PW91 gives InAlSc$_{4}$N$_{6}$ in Pm, No. 6 (remark: doubtful) a direction-averaged hole mass m$_{h}$ (harmonic mean) of 0.657 mₑ.
SCAN gives ScLaB$_{2}$Se$_{6}$ in R$\bar{3}$, No. 148 (constrained to the LaScB$_{2}$S$_{6}$ lattice) a direction-averaged hole mass m$_{h}$ (harmonic mean) of 0.458 mₑ.
DFT (PBEsol) gives SbFeO$_{3}$ in R3c, No. 161 (remark: doubtful) a direction-averaged hole mass m$_{h}$ (harmonic mean) of 4.251 mₑ.
DFT (PBE) predicts that TaVSe5 in Pm (remark: doubtful: the gap is so narrow that the bands may be inverted) has a direction-averaged hole mass m$_{h}$ (harmonic mean) of 1.400 mₑ.
PBE+D3(BJ) gives CdCl$_{2}$ (cadmium dichloride) in R$\bar{3}$m, No. 166 (remark: doubtful) a direction-averaged hole mass m$_{h}$ (harmonic mean) of 1.348 mₑ.
DFT (PBE) predicts that SrTiO$_{3}$ (strontium titanium trioxide) in Pm$\bar{3}$m, No. 221 (constrained to the SrZrO$_{3}$ lattice) (remark: doubtful) has a direction-averaged hole mass m$_{h}$ (harmonic mean) of 1.335 mₑ.
DFT (PBEsol) predicts that CdMnSe2 in Cm (+2.25% uniaxial strain along [001]) (remark: doubtful) has a direction-averaged hole mass m$_{h}$ (harmonic mean) of 0.656 mₑ.
DFT (PBEsol) gives ordered W$_{0.5}$Mo$_{0.5}$O$_{3}$ in P2$_{1}$, No. 4 (+3% strain along [100], no Poisson relaxation) (remark: doubtful) a direction-averaged hole mass m$_{h}$ (harmonic mean) of 1.722 mₑ.
LAK gives Al$_{2}$YLaO$_{6}$ in R32, No. 155 (remark: doubtful) a direction-averaged hole mass m$_{h}$ (harmonic mean) of 1.058 mₑ.
DFT (PBE) gives Sn$_{3}$Sr$_{2}$BaO$_{9}$ in P4/mmm, No. 123 (remark: doubtful) a direction-averaged hole mass m$_{h}$ (harmonic mean) of 1.091 mₑ.
DFT (PBE) gives Li$_{5}$AuCl$_{6}$ in R3, No. 146 (remark: doubtful) a direction-averaged hole mass m$_{h}$ (harmonic mean) of 2.471 mₑ.
AM05 predicts that Mg4HfTiO8 in P2221 (remark: doubtful) has a direction-averaged hole mass m$_{h}$ (harmonic mean) of 1.327 mₑ.
DFT (PBE) gives ordered Hf$_{0.5}$Zr$_{0.5}$GeO$_{4}$ in I$\bar{4}$, No. 82 ((001)-plane biaxial strain: -2%) (remark: doubtful) a direction-averaged hole mass m$_{h}$ (harmonic mean) of 1.488 mₑ and an E$_{strain}$ of 13.08 meV/atom.
PBE+D3(BJ) predicts that a freestanding sheet of ordered Sn$_{0.75}$Ge$_{0.25}$S$_{0.25}$Se$_{1.75}$ has a direction-averaged hole mass m$_{h}$ (harmonic mean) of 0.337 mₑ.
DFT (PBEsol) gives Ga3PAsSb in Imm2 (-1.2% uniaxial strain along [001]) (remark: doubtful: the gap is so narrow that the bands may be inverted) a direction-averaged hole mass m$_{h}$ (harmonic mean) of 0.073 mₑ.
DFT (PBEsol) predicts that ordered CdSe$_{0.25}$Te$_{0.75}$ in P3m1, No. 156 ((0001)-plane biaxial strain: +1%) has a direction-averaged hole mass m$_{h}$ (harmonic mean) of 0.132 mₑ, an E$_{strain}$ of 1.269 meV/atom and a mean in-plane stress σ$_{∥}$ (positive = tensile) of 0.723 GPa.